DFT results

the sodium osmium chloride Na<sub>2</sub>OsCl<sub>6</sub> (space group #148) was studied in PBEsol+SOC, where its largest atomic spin magnetic moment equals 1.057 μ_B and its maximum on-site orbital magnetic moment (absolute value) equals 0.349 μ_B.

ordered Mg<sub>0.5</sub>Zn<sub>0.5</sub>Pd (space group #123) (ordered, space group P4/mmm, 33% unlike pairs) was studied in DFT (PBEsol) (remark: doubtful: the k-mesh, or the interpolation on it, may be too coarse), where its DOS within ~0.4 eV of E<sub>F</sub> equals 0.345 states/eV per atom.

Within r2SCAN+SOC, RbHgTlCl6 (space group P312) (on the lattice of CsHgTlCl6) is found to have a calculated minimum direct band gap of 2.533 eV.

Within TASK, YClAt<sub>2</sub> (space group #160) (cell parameters taken from LaClAt<sub>2</sub>) is found to have a calculated electronic band gap of 3.01 eV.

Cd2GeSiP4 (space group I-4) was studied in SevenNet-l3i5 (machine-learned potential), where its bulk modulus equals 65 GPa.

Hg<sub>2</sub>Cd<sub>3</sub>S<sub>4</sub>Te (space group #160) (ε<sub>biax</sub> = +2.25% in the (10-10) plane) was studied in DFT (r2SCAN), where its V/N equals 28.0 Å3/atom.

Within r2SCAN+rVV10, the Pt-Zn-Ag compound PtZn<sub>7</sub>Ag (space group #42) is found to have a V/N of 14.2 Å3/atom.

Within DFT (r2SCAN), the Ba-In-Sn compound Ba<sub>2</sub>In<sub>7</sub>Sn (space group #115) (2 GPa) (remark: doubtful) is found to have a DOS within ~0.2 eV of E<sub>F</sub> of 0.245 states/eV per atom.

Within DFT (r2SCAN), the Pd-Ag-Sn compound Pd<sub>2</sub>AgSn<sub>6</sub> (space group #12) is found to have a volumetric mass density of 8.294 g/cc, a mean nearest-neighbour distance of 2.780 Å, a b-axis lattice constant of 4.306 Å, a c of 9.159 Å, a conventional unit cell angle β of 126.1 deg and a mean bond length between the Pd site and its 9 nearest neighbours of 2.850 Å.

Within hybrid DFT (HSE06), SrSnSe2 (space group Pmc21) is found to have a calculated electronic band gap of 0.56 eV.

the Pt-Ni-Cu compound Pt<sub>4</sub>NiCu<sub>3</sub> (space group #123) (uniaxial strain ∥ [100]: +3%) was studied in rVV10, where its magnetic moment per atom equals 0.21 μB per atom.

Within MN15, B4 MgSe is found to have a V/N of 26.5 Å3/atom.